First-principles data

HSE06 hybrid DFT run on periclase (magnesia), Rh on the Mg site (Rh_Mg), charge 0, spin 1/2, about D4h symmetry, nucleus: Mg with 6 O at 1.98 to 2.12 Å, 4.26 Å from the atom with the most spin, mean of 2 alike (remark: the isotropic part lacks core polarization) finished: smallest-magnitude principal value of the ²⁵Mg hyperfine tensor = -4.36 MHz, ²⁵Mg principal hyperfine coupling constant of intermediate magnitude = -4.36 MHz, largest-magnitude principal value of the ²⁵Mg hyperfine tensor = -5.66 MHz